crystal & symmetry & case & method & remark & result \\
\hline
Au3GaMn & P21/m, monoclinic & - & HSE06 & - & calculated Eg 0.00 eV \\
PdAuSn4 & P4/mmm & - & PBEsol & - & volume 23.5 Å3/atom \\
CoInRh2 & I4/mmm, tetragonal & - & r²SCAN & doubtful: the cell isn't fully relaxed & stiffness matrix element C12 136.7 GPa; stiffness matrix element C13 155.4 GPa; stiffness matrix element C33 244.4 GPa; stiffness matrix element C44 94.56 GPa; highest spin magnetic moment among all atomic sites 2.227 μ_B; polycrystalline Poisson's ratio ν (Hill average) 0.337 \\
BeGeP4SnZn & Ama2, orthorhombic & - & HSEsol & doubtful: it includes the strain energy of another functional's geometry & ΔE vs. I-4 order 31.29 meV/atom \\
Ba3Ge3Pb2SbSr3 & C2, monoclinic & biaxial ε∥ = -1%, (010) plane & r²SCAN & - & density of electronic states g(E) within roughly 0.4 eV on either side of the Fermi level 0.486 states/eV per atom; strain energy Es 1.610 meV/atom; mean biaxial stress (tension positive) -0.777 GPa \\
HfS3Se3Zr2 & Cm, monoclinic & biaxial ε∥ = +1.6%, (001) plane & r²SCAN+rVV10 & doubtful & effective mass of electrons 0.72 mₑ \\
Mg2Cd2SSe2Te & Amm2 & - & HSE06 & - & effective mass of electrons 0.18 mₑ \\
Ga3SiSr4 & Pmm2, orthorhombic & - & r²SCAN & - & density of electronic states g(E) within roughly 0.2 eV on either side of the Fermi level 0.674 states/eV per atom \\
PbS4Sr3 & P4/mmm, tetragonal & - & r²SCAN & - & volume 27.4 Å3/atom \\
C20H20F6O4PS12 & P-1, triclinic & under uniaxial strain of +1.5% in the [010] direction & optB86b-vdW & - & calculated Eg 0.00 eV \\
Ge2MoTi2 & P4/mbm, tetragonal & - & PBEsol & - & density of electronic states g(E) within roughly 0.2 eV on either side of the Fermi level 0.394 states/eV per atom; Voigt–Reuss–Hill shear modulus 90.95 GPa; E_VRH 231.9 GPa; stiffness matrix element C13 101.1 GPa; stiffness matrix element C33 239.1 GPa; stiffness matrix element C44 119.2 GPa \\
GeSeTe & - & atomically thin sheet, biaxially strained in plane by -1% & PBEsol & - & calculated Eg 0.00 eV \\
C6H14F2N2O10Sn2 & P-1 & at 2 GPa & GLLB-SC & - & effective mass of electrons 3.61 mₑ \\
Pt2S6V & P-3m1, trigonal & at 8 GPa & rev-vdW-DF2+SOC & - & density of electronic states g(E) within roughly 0.2 eV on either side of the Fermi level 0.305 states/eV per atom; highest spin magnetic moment among all atomic sites 1.236 μ_B; maximum absolute local orbital moment 0.026 μ_B \\
ordered Cd0.5Hg0.25Zn0.25Te & Pm, monoclinic & - & Stillinger-Weber (force field) & - & Voigt–Reuss–Hill shear modulus 18.73 GPa; E_VRH 49.36 GPa; polycrystalline Poisson's ratio ν (Hill average) 0.318; vL (polycrystal) 3.308 km s⁻¹; transverse wave speed cT in a polycrystalline solid 1.709 km s⁻¹; Debye temperature ΘD from the average sound velocity 178.7 K \\
Ag2MgMnO4 & P2/m, monoclinic & - & PBEsol & - & lowest zone-center optical phonon frequency (negative if imaginary) 84.25 cm-1 \\